DFT results

When substitutional C on the As site (next to 2 Al and 2 Ga) in ordered Ga0.625Al0.375As0.25Sb0.75 (Pm) (substituted fraction x = 1/4) is calculated with HSE06, the computed electronic gap between occupied and empty levels is 0.000 eV.
We ran WC on In4Ga4Te7I (Imma) (far pair) and found that its computed electronic gap between occupied and empty levels is 0.000 eV.
When K substituting for Ba in Ba2LaFeO6 (Fm-3m) (1 in 8) is calculated with r²SCAN (remark: not the ground state), the computed electronic gap between occupied and empty levels is 0.000 eV.
We ran r²SCAN on a neutral missing Ga atom (next to 2 As, 1 P and 1 Sb) in ordered GaP0.5As0.25Sb0.25 (Pm) (cell size N_atoms = 32) and found that its computed electronic gap between occupied and empty levels is 0.000 eV.
We ran OFR2 on Hg5CdSeTe5 (P1) and found that its computed electronic gap between occupied and empty levels is 0.000 eV.
We ran TM on ordered Cd0.5Zn0.5S0.625Te0.375 (P3m1) and found that its computed electronic gap between occupied and empty levels is 0.025 eV.
We ran HSE06 on substitutional Te on the Cl site (next to 1 Na and 1 Sc) in In2ScNaCl6 (R3) (substituted fraction x = 1/18) and found that its computed electronic gap between occupied and empty levels is 0.000 eV.
We ran DD-RSH-CAM on substitutional Cu on the Mg site in wolframite-type magnesium tungsten oxide (substituted fraction x = 1/4) and found that its computed electronic gap between occupied and empty levels is 6.093 eV, its M_tot per cell is 1 μ_B and its largest atomic spin magnetic moment is 0.915 μ_B.
We ran HSE06 on substitutional P on the Si site (site 3 of 7) in Si13C (Imm2) (3.85% P doping) and found that its computed electronic gap between occupied and empty levels is 0.000 eV.
We ran PBEsol on a neutral missing P atom (next to 3 Ga and 1 In) in GaIn2PAs2 (Pm) (cell size N_atoms = 24) and found that its computed electronic gap between occupied and empty levels is 0.000 eV.
When a neutral missing Ni atom in NiN2S2 (C2/m) (cell size N_atoms = 35) is calculated with rVV10, the computed electronic gap between occupied and empty levels is 0.000 eV.
When substitutional N on the O site in WRb3O3F3 (R3) (substituted fraction x = 1/9) is calculated with PBE0, the computed electronic gap between occupied and empty levels is 2.898 eV and the M_tot per cell is 1 μ_B.
We ran HSE06 on substitutional As on the S site (next to 2 Al) in AlAcS3 (C2/m) (substituted fraction x = 1/18) and found that its computed electronic gap between occupied and empty levels is 1.263 eV, its M_tot per cell is 1 μ_B and its largest atomic spin magnetic moment is 0.305 μ_B.
We ran r²SCAN on Ir substituting for Ti in ramsdellite TiO2 (Pnma) (1 in 8) and found that its computed electronic gap between occupied and empty levels is 0.405 eV.
We ran CAM-B3LYP on Sc substituting for Zn in Cu2ZnSiS4 (Pmn21) (1 in 4) and found that its computed electronic gap between occupied and empty levels is 3.911 eV, its M_tot per cell is 1 μ_B and its largest atomic spin magnetic moment is 0.669 μ_B.
We ran HSE06 on NiIn15Se16 (P3m1) and found that its computed electronic gap between occupied and empty levels is 0.022 eV and its largest atomic spin magnetic moment is 1.591 μ_B.